Simulation summary

CrTiVTe₄ (space group No. 8) by DFT (r2SCAN) → mean atoms-in-molecules (AIM) basin volume for Cr 12.8 Å³, mean atoms-in-molecules (AIM) basin volume for Ti 11.8 Å³, mean atoms-in-molecules (AIM) basin volume for V 12.7 Å³, mean atoms-in-molecules (AIM) basin volume for Te 35.0 Å³
Ba4PdSeBr2 (space group P2/m) by r2SCAN+rVV10 → Ba–Pd nearest-neighbor distance 3.13 Å, Ba–Se nearest-neighbor distance 3.24 Å, Ba–Br nearest-neighbor distance 3.39 Å